Simulation summary

HSE06 run on MgZr2Rh (P4mm, No. 99), V_Rh^{0} defect, 32 atoms/cell finished: density of states within about 0.4 eV of the Fermi level = 0.461 states/eV per atom
MS-PBEl run on Cu4GaP10 (R3m) finished: density of states within about 0.4 eV of the Fermi level = 0.339 states/eV per atom
r²SCAN run on beta-LaYbS3, Ba_La defect, substituted fraction x = 1/6 (remark: doubtful) finished: density of states within about 0.4 eV of the Fermi level = 2.441 states/eV per atom
MS-PBEl run on Cd2Sn2As3P (Fmm2, No. 42) finished: density of states within about 0.4 eV of the Fermi level = 0.089 states/eV per atom, energy of mixing from CdSnAs2 and CdSnP2 in the P-4m2 structure = 2.686 meV/atom
r2SCAN+SOC run on SnTe (P-3m1, No. 164) finished: density of states within about 0.4 eV of the Fermi level = 0.191 states/eV per atom
r²SCAN run on HfNbTi2O8 (Pmm2), neutral O vacancy (site 5 of 8), 24-atom cell finished: density of states within about 0.4 eV of the Fermi level = 0.334 states/eV per atom
r2SCAN+rVV10 run on Ni2CuAl3 (P2_1/m, No. 11) finished: density of states within about 0.4 eV of the Fermi level = 0.283 states/eV per atom
r²SCAN run on Au6MgCu7 (Amm2, No. 38) finished: density of states within about 0.4 eV of the Fermi level = 0.283 states/eV per atom